First-principles data

1. ordered Mg0.5Zn0.5O (#12), neutral Mg_{Zn} center, 32-atom cell, μi = μi(pure element): MACE-MPA-0 (machine-learned potential) energy of formation -2.79 eV